Calculated properties

Within MACE-MPA-0 (machine-learned potential), Al₃Co₃Cu₂Ta in Amm2, #38 (remark: doubtful: the cell and its end members may not have kept one structure) is found to have an energy of mixing from CuCoAl and TaCoAl in the P-62m structure of -14.79 meV/atom.
Within GGA-PBEsol, Al₃Co₃CuTa₂ in Amm2, #38 (remark: doubtful: the cell and its end members may not have kept one structure) is found to have an energy of mixing from CuCoAl and TaCoAl in the P-62m structure of -3.386 meV/atom.